Computed values

* H-elimination step cyclo[CH₂CH₂CH₂CH₂CH₂CH]* → cyclo[CH₂CH₂CH₂CH₂CHCH]* + H* on an Rh(211) slab: rev-vdW-DF2 (remark: this method missed its lab check) intrinsic activation energy of the surface step, from the adsorbed reactant 0.15 eV
* surface reaction HN(CH₃)₂_ads → CH₃NHCH₂_ads + H_ads on single-crystal Mo(110): RPBE//rev-vdW-DF2 intrinsic activation energy of the surface step, from the adsorbed reactant 0.78 eV, ETS − E(gas-phase reactant) 0.30 eV
* *AlCl₃F → *AlCl₃ + *F on Al₃Ti(110) (Al-terminated): rev-vdW-DF2 (remark: this method missed its lab check) intrinsic activation energy of the surface step, from the adsorbed reactant 0.25 eV
* *Al(CH₃)₃Br → *Al(CH₃)₃ + *Br on the Al/Sc-terminated Al₃Sc(111) facet: r2SCAN+rVV10//rev-vdW-DF2 (remark: the same calculation in rev-vdW-DF2 missed its lab check; an adsorbate has partly split) intrinsic activation energy of the surface step, from the adsorbed reactant 0.06 eV
* reaction SiN(CH3)2* → N(CH3)2* + Si* on Si-terminated hexagonal MoSi2(10-11): r2SCAN+rVV10//rev-vdW-DF2 (remark: the same calculation in rev-vdW-DF2 missed its lab check) intrinsic activation energy of the surface step, from the adsorbed reactant 0.89 eV
* elementary step CHNH₂* + * → NH₂* + CH* on Cu(111): rev-vdW-DF2 (remark: this method missed its lab check) intrinsic activation energy of the surface step, from the adsorbed reactant 1.34 eV
* CH₂C(CH)N* → CH₂CCH* + N* on the Al-terminated θ-CuAl₂(001) surface: optB88-vdW//rev-vdW-DF2 (remark: the same calculation in rev-vdW-DF2 missed its lab check; the surface itself rearranges) intrinsic activation energy of the surface step, from the adsorbed reactant 1.35 eV
* dissociation of adsorbed OH into adsorbed H and O on Ru(0001): optB88-vdW//rev-vdW-DF2 (remark: the same calculation in rev-vdW-DF2 missed its lab check) intrinsic activation energy of the surface step, from the adsorbed reactant 0.94 eV
* the reaction Me-amd* → CH3NC(CH3)NCH2* + H* on Ir(111), Me-amd: N,N'-dimethylacetamidinate: optB88-vdW//rev-vdW-DF2 (remark: the same calculation in rev-vdW-DF2 missed its lab check) intrinsic activation energy of the surface step, from the adsorbed reactant 0.82 eV
* the reaction cyclo[CH(SiI3)CHCHCHCH]* → cyclo[CH(SiI2)CHCHCHCH]* + I* on Co/Si-terminated CoSi(100): optB88-vdW//rev-vdW-DF2 (remark: the same calculation in rev-vdW-DF2 missed its lab check; the barrier may be too low, as DFT didn't follow the whole path) intrinsic activation energy of the surface step, from the adsorbed reactant 0.14 eV, ETS − E(gas-phase reactant) -2.15 eV
* splitting of surface-bound Si₂Cl₆ into 2 surface-bound SiCl₃ fragments on silicon-terminated Mo₃Si(110): optB88-vdW//rev-vdW-DF2 (remark: the same calculation in rev-vdW-DF2 missed its lab check; only an estimate, as no saddle converged) intrinsic activation energy of the surface step, from the adsorbed reactant 0.24 eV, ETS − E(gas-phase reactant) -0.50 eV
* *SiClF → *SiCl + *F on NbSi₂(10-12) (Si-terminated): optB88-vdW//rev-vdW-DF2 (remark: the same calculation in rev-vdW-DF2 missed its lab check; the surface itself rearranges) intrinsic activation energy of the surface step, from the adsorbed reactant 0.44 eV